First-principles data

Compound, Symmetry, Case, Method, Remark, Hole conductivity effective mass (directional harmonic mean) [m0]
LiC, Immm, under biaxial strain of +2% in the (001) plane, DFT (PBE), doubtful, 1.921
YGaN2, R-3m, -, r2SCAN meta-GGA, -, 0.718